compound & space group & theory & remark & result \\
\hline
VMoN2 & P312 & PET-OMat-S (machine-learned potential) & - & Hill shear modulus 224.6 GPa; VRH Young's modulus 550.1 GPa; elastic stiffness coefficient c$_{11}$ 548.3 GPa; elastic stiffness coefficient c$_{12}$ 186.5 GPa; elastic stiffness coefficient c$_{13}$ 197.1 GPa; elastic stiffness coefficient c$_{33}$ 777.9 GPa \\
AgMnAlTe$_{3}$ & Cm, #8 & PET-OMat-S+D3(BJ) (machine-learned potential) & not the ground state & Hill shear modulus 12.37 GPa; VRH Young's modulus 34.12 GPa; Poisson's ratio ν$_{H}$ in the Hill approximation 0.379; v$_{L}$ (polycrystal) 3.468 km/s; aggregate shear-wave velocity V$_{S}$ 1.532 km/s; θ$_{D}$^el 165.6 K \\
ordered Na$_{0.8}$K$_{0.2}$I & Immm, #71 & PET-OMat-S (machine-learned potential) & - & Hill shear modulus 7.46 GPa; VRH Young's modulus 18.91 GPa; Poisson's ratio ν$_{H}$ in the Hill approximation 0.267; v$_{L}$ (polycrystal) 2.620 km/s; aggregate shear-wave velocity V$_{S}$ 1.478 km/s; θ$_{D}$^el 146.6 K \\
TaNbWZn & I4/mmm, #139 & PET-OMat-S (machine-learned potential) & - & Hill shear modulus 79.24 GPa; VRH Young's modulus 207.4 GPa; ω$_{max}$(Γ) of the simulation cell 224.2 cm⁻¹; mixing enthalpy with respect to P4/mmm Nb$_{2}$WZn and P4/mmm Ta$_{2}$WZn 0.857 meV per atom; Poisson's ratio ν$_{H}$ in the Hill approximation 0.309; v$_{L}$ (polycrystal) 4.702 km/s \\
Zn5AuCu2 & I4/mmm & MACE-MPA-0 (machine-learned potential) & - & Hill shear modulus 32.50 GPa; VRH Young's modulus 88.02 GPa; elastic stiffness coefficient c$_{11}$ 153.5 GPa; elastic stiffness coefficient c$_{12}$ 61.10 GPa; elastic stiffness coefficient c$_{13}$ 88.70 GPa; elastic stiffness coefficient c$_{33}$ 122.5 GPa \\
VNi$_{8}$ & I4/mmm, #139 & MACE-MPA-0 (machine-learned potential) & - & Hill shear modulus 94.09 GPa; VRH Young's modulus 245.9 GPa; elastic stiffness coefficient c$_{11}$ 360.7 GPa; elastic stiffness coefficient c$_{12}$ 100.2 GPa; elastic stiffness coefficient c$_{13}$ 176.8 GPa; elastic stiffness coefficient c$_{33}$ 282.0 GPa \\
Li$_{2}$CdI$_{4}$ & Cmmm, #65 & MACE-MPA-0 (machine-learned potential) & - & Hill shear modulus 7.87 GPa; VRH Young's modulus 20.28 GPa; ω$_{max}$(Γ) of the simulation cell 251.7 cm⁻¹; Poisson's ratio ν$_{H}$ in the Hill approximation 0.288; v$_{L}$ (polycrystal) 2.401 km/s; aggregate shear-wave velocity V$_{S}$ 1.309 km/s \\
TiSn$_{3}$S$_{5}$Se$_{3}$ & P3m1, #156 & rVV10 & - & Hill shear modulus 18.95 GPa; VRH Young's modulus 48.38 GPa; elastic stiffness coefficient c$_{11}$ 109.0 GPa; elastic stiffness coefficient c$_{12}$ 31.63 GPa; elastic stiffness coefficient c$_{13}$ 14.79 GPa \\
TiNbC & R$\bar{3}$m, #166 & SevenNet-0 (machine-learned potential) & - & Hill shear modulus 63.73 GPa; VRH Young's modulus 166.6 GPa; elastic stiffness coefficient c$_{11}$ 287.7 GPa; elastic stiffness coefficient c$_{12}$ 102.7 GPa; elastic stiffness coefficient c$_{13}$ 81.07 GPa; elastic stiffness coefficient c$_{33}$ 211.8 GPa \\
BaSr$_{2}$NiO$_{4}$ & C2/c, #15 & DFT-PBEsol & - & Hill shear modulus 43.31 GPa; VRH Young's modulus 111.4 GPa; ω$_{max}$(Γ) of the simulation cell 624.8 cm⁻¹; largest on-site spin moment 1.233 μB; mixing enthalpy with respect to R$\bar{3}$c Ba$_{3}$NiO$_{4}$ and R$\bar{3}$c Sr$_{3}$NiO$_{4}$ 16.68 meV per atom; Poisson's ratio ν$_{H}$ in the Hill approximation 0.286 \\
SrCuN & P4$_{2}$/mmc, #131 & MACE-MPA-0 (machine-learned potential) & - & Hill shear modulus 36.52 GPa; VRH Young's modulus 94.72 GPa; elastic stiffness coefficient c$_{11}$ 176.2 GPa; elastic stiffness coefficient c$_{12}$ 38.39 GPa; elastic stiffness coefficient c$_{13}$ 41.83 GPa; elastic stiffness coefficient c$_{33}$ 114.5 GPa \\
rock-salt CaSe & - & PET-OMAD-S (machine-learned potential) & - & Hill shear modulus 32.33 GPa; VRH Young's modulus 79.14 GPa; elastic stiffness coefficient c$_{11}$ 111.2 GPa; elastic stiffness coefficient c$_{12}$ 16.01 GPa; elastic stiffness coefficient c$_{44}$ 24.83 GPa; ω$_{max}$(Γ) of the simulation cell 191.7 cm⁻¹ \\
V2Ni & Fmmm & MEAM (force field) & doubtful: it relaxed to a cell whose proportions differ from the given one's by over 8% & Hill shear modulus 70.03 GPa; VRH Young's modulus 185.6 GPa; Poisson's ratio ν$_{H}$ in the Hill approximation 0.325; v$_{L}$ (polycrystal) 6.234 km/s; aggregate shear-wave velocity V$_{S}$ 3.175 km/s; θ$_{D}$^el 452.9 K \\
Zn$_{2}$PtO$_{4}$ & Cmmm, #65 & DFT-PBEsol & - & Hill shear modulus 49.88 GPa; VRH Young's modulus 132.1 GPa; Poisson's ratio ν$_{H}$ in the Hill approximation 0.324; v$_{L}$ (polycrystal) 4.856 km/s; aggregate shear-wave velocity V$_{S}$ 2.476 km/s \\
Ga$_{3}$AlN$_{3}$Sb & R3m, #160 & PET-OMat-S (machine-learned potential) & - & Hill shear modulus 53.00 GPa; VRH Young's modulus 136.7 GPa; elastic stiffness coefficient c$_{11}$ 184.3 GPa; elastic stiffness coefficient c$_{12}$ 76.75 GPa; elastic stiffness coefficient c$_{13}$ 62.88 GPa; elastic stiffness coefficient c$_{33}$ 202.6 GPa \\
MgPb$_{2}$S$_{3}$ & Immm, #71 & DFT-PBEsol & - & Hill shear modulus 30.67 GPa; VRH Young's modulus 79.21 GPa; Poisson's ratio ν$_{H}$ in the Hill approximation 0.291; v$_{L}$ (polycrystal) 4.027 km/s; aggregate shear-wave velocity V$_{S}$ 2.185 km/s \\
Ba$_{2}$MgCdAu$_{4}$Zn$_{2}$ & C222, #21 & MACE-MPA-0 (machine-learned potential) & - & Hill shear modulus 16.44 GPa; VRH Young's modulus 44.22 GPa; ω$_{max}$(Γ) of the simulation cell 215.0 cm⁻¹; mixing enthalpy with respect to I$\bar{4}$m2 BaMgAu$_{2}$Zn and I$\bar{4}$m2 BaCdAu$_{2}$Zn -3.490 meV per atom; Poisson's ratio ν$_{H}$ in the Hill approximation 0.345; v$_{L}$ (polycrystal) 2.796 km/s \\
In4AlP5 & I-4m2 & MACE-MPA-0+D3(BJ) (machine-learned potential) & - & Hill shear modulus 32.10 GPa; VRH Young's modulus 84.77 GPa; elastic stiffness coefficient c$_{11}$ 131.9 GPa; elastic stiffness coefficient c$_{12}$ 38.89 GPa; elastic stiffness coefficient c$_{13}$ 65.79 GPa; elastic stiffness coefficient c$_{33}$ 102.9 GPa \\
Ti$_{2}$NbBi & P4/mmm, #123 & PET-OMat-S (machine-learned potential) & - & Hill shear modulus 45.52 GPa; VRH Young's modulus 120.1 GPa; elastic stiffness coefficient c$_{11}$ 171.0 GPa; elastic stiffness coefficient c$_{12}$ 87.69 GPa; elastic stiffness coefficient c$_{13}$ 73.32 GPa; elastic stiffness coefficient c$_{33}$ 185.3 GPa \\
Mn3Co4Zn & R-3m & MACE-MPA-0 (machine-learned potential) & - & Hill shear modulus 88.27 GPa; VRH Young's modulus 224.6 GPa; elastic stiffness coefficient c$_{11}$ 311.2 GPa; elastic stiffness coefficient c$_{12}$ 104.8 GPa; elastic stiffness coefficient c$_{13}$ 79.08 GPa; elastic stiffness coefficient c$_{33}$ 331.6 GPa \\
Ti$_{3}$Cr$_{2}$Si$_{2}$C$_{7}$ & R3m, #160 & SevenNet-l3i5 (machine-learned potential) & - & Hill shear modulus 38.41 GPa; VRH Young's modulus 107.5 GPa; elastic stiffness coefficient c$_{11}$ 256.3 GPa; elastic stiffness coefficient c$_{12}$ 133.8 GPa; elastic stiffness coefficient c$_{13}$ 131.0 GPa; elastic stiffness coefficient c$_{33}$ 312.8 GPa \\
ScHAt2 & P63/mmc & PET-MAD-S 1.6+D3(BJ) (machine-learned potential) & - & Hill shear modulus 18.91 GPa; VRH Young's modulus 47.40 GPa; elastic stiffness coefficient c$_{11}$ 87.47 GPa; elastic stiffness coefficient c$_{12}$ 26.52 GPa; elastic stiffness coefficient c$_{13}$ 9.04 GPa; elastic stiffness coefficient c$_{33}$ 45.38 GPa \\
Ga$_{4}$SbPBi$_{2}$ & I$\bar{4}$, #82 & MACE-MPA-0 (machine-learned potential) & - & Hill shear modulus 23.26 GPa; VRH Young's modulus 60.53 GPa; elastic stiffness coefficient c$_{11}$ 71.11 GPa; elastic stiffness coefficient c$_{12}$ 41.05 GPa; elastic stiffness coefficient c$_{13}$ 40.80 GPa; elastic stiffness coefficient c$_{33}$ 68.94 GPa \\
CsYHgBr6 & P312 & DFT-PBEsol & - & Hill shear modulus 3.25 GPa; VRH Young's modulus 8.93 GPa; elastic stiffness coefficient c$_{11}$ 21.55 GPa; elastic stiffness coefficient c$_{12}$ 12.68 GPa; elastic stiffness coefficient c$_{13}$ 9.45 GPa \\